First-principles data

According to r2SCAN, Zn3BeO4 [No. 121] has a largest electro-optic tensor element rij of 2.26 pm/V, a maximum electro-optic figure of merit n³r of 17.3 pm/V and a largest n³r divided by the dielectric constant along the field of 1.99 pm/V.
At the r2SCAN level, Al4C2SeS [No. 82] shows a largest electro-optic tensor element rij of 0.86 pm/V, a maximum electro-optic figure of merit n³r of 13.7 pm/V and a largest n³r divided by the dielectric constant along the field of 1.39 pm/V.
At the PBEsol+U level, FeN [F-43m] shows an elastic tensor component C11 of 220 GPa, an elastic tensor component C12 of 144 GPa and an elastic tensor component C44 of 72.9 GPa.
According to r2SCAN, AgPd(BF4)F2 [No. 1] has a high-frequency dielectric constant of 2.93, a lattice contribution to the static dielectric constant of 2.56, a real part of the refractive index of 1.71, a birefringence magnitude of 0.246, a normal-incidence reflectivity from ε∞ of 0.069 and an αel of 11.7 Å³ per formula unit.
At the r2SCAN + spin-orbit coupling level, p-type carriers in Cu2Nb8O21 [No. 12] (remark: The undoped crystal's own electrons and holes change the coefficient by 10 μV/K or more up to 10¹⁸ per cm³ at 600 K and up to 10¹⁹ at 900 K, and the second set's often at heavier doping and lower temperature too. Those values, of which some even have their sign reversed, hang on the gap, and on giving electrons and holes the same relaxation time. r2SCAN usually makes a gap too narrow. HSE06 gives these bands a gap of 2.09 eV; The holes are so heavy that they may hop rather than move in bands, which the calculation assumes) shows a S at carrier concentration 1e+18 cm⁻³ and T = 300 K of 768 uV/K, a S at carrier concentration 1e+19 cm⁻³ and T = 300 K of 570 uV/K, a S at carrier concentration 1e+20 cm⁻³ and T = 300 K of 371 uV/K and a S at carrier concentration 1e+21 cm⁻³ and T = 300 K of 172 uV/K.
At the r2SCAN + spin-orbit coupling level, p-type carriers in wurtz-stannite Ag2ZnSiS4 shows a max. power factor/τ (Seebeck magnitude ≥ 100 μV/K, T = 300 K) of 9.1 ×10¹⁰ W/(m K² s).
According to r2SCAN + spin-orbit coupling, p-type carriers in defect chalcopyrite zinc aluminum telluride has a S at carrier concentration 1e+18 cm⁻³ and T = 900 K of 668 uV/K, a S at carrier concentration 1e+19 cm⁻³ and T = 900 K of 470 uV/K, a S at carrier concentration 1e+20 cm⁻³ and T = 900 K of 278 uV/K and a S at carrier concentration 1e+21 cm⁻³ and T = 900 K of 116 uV/K.
At the r2SCAN level, CaSbAsO6 [No. 163] shows a √⟨u_c²⟩ of O at 298 K of 0.083 Å and a root mean square atomic displacement (O, ⊥ c, 298 K) of 0.076 Å.
According to r2SCAN, scandium monosilicate [No. 141] has a gravimetric heat capacity at constant volume (298 K) of 0.705 J/(g K).
According to r2SCAN, Ca2HfO4 [No. 61] has a wavenumber of the most intense Raman band of 611 cm^-1, an area percentage of the strongest Raman peak of 13, a scattering efficiency of the strongest Raman-active phonon of 24 ×10⁻⁹ per cm per sr, a Raman efficiency (total) of 190 ×10⁻⁹ per cm per sr and an isotropic average of the electronic dielectric tensor of 3.72.
According to r2SCAN+U, Ag6CoF12 [P-1] has an Ag a-axis RMS displacement at 298 K of 0.133 Å, a √⟨u_b²⟩ of Ag at 298 K of 0.133 Å, a √⟨u_c²⟩ of Ag at 298 K of 0.133 Å, a Co a-axis RMS displacement at 298 K of 0.102 Å, a √⟨u_b²⟩ of Co at 298 K of 0.103 Å and a √⟨u_c²⟩ of Co at 298 K of 0.101 Å.
At the r2SCAN level, baddeleyite-type niobium(V) oxynitride (at 300 K) shows a frequency at 50% cumulative lattice thermal conductivity of 105 cm^-1 and a frequency at 90% cumulative lattice thermal conductivity of 265 cm^-1.
According to r2SCAN+rVV10 and r2SCAN, BaZnOTe [P63mc] has an electron polaron coupling constant α of 0.914, a stabilisation energy of the electron polaron of 30 meV, a polaronic electron mass of 0.25 m₀, a Fröhlich polaron coupling constant for holes of 1.62, a hole polaron stabilization energy of 53 meV and a hole-polaron mass m_pol of 1.2 m₀.
At the r2SCAN level, Sr7H12Cl2 [P-6] (at 300 K) shows a phonon thermal conductivity (κph) of 5.5 W/(m·K), a lattice thermal conductivity κl in the absence of isotopic disorder of 5.6 W/(m·K), a phonon thermal conductivity for a grain size of 100 nm of 3.8 W/(m·K), a lattice thermal diffusivity of 3.5 mm²/s, a volumetric specific heat at constant volume of 1.54 MJ/(m³ K) and a heat-capacity-weighted anharmonic phonon linewidth as a percentage of frequency of 2.5.
At the r2SCAN+rVV10 level, MgCdTe2 [No. 115] (at 300 K) shows a cubic anharmonic force as a percentage of the harmonic force at classical thermal displacements of 23, a four-phonon percentage of the total scattering rate of heat-carrying phonons of 24 and an off-diagonal contribution to lattice thermal conductivity in percent of 1.
According to r2SCAN, D022 TaNi3 [No. 139] has a phonon contribution to the Helmholtz free energy (T = 50 K) of 35 meV per atom, a phonon contribution to the Helmholtz free energy (T = 100 K) of 32 meV per atom, a phonon contribution to the Helmholtz free energy (T = 200 K) of 17 meV per atom, a phonon contribution to the Helmholtz free energy (T = 298 K) of -9 meV per atom, a phonon contribution to the Helmholtz free energy (T = 600 K) of -130 meV per atom and a phonon contribution to the Helmholtz free energy (T = 1000 K) of -350 meV per atom.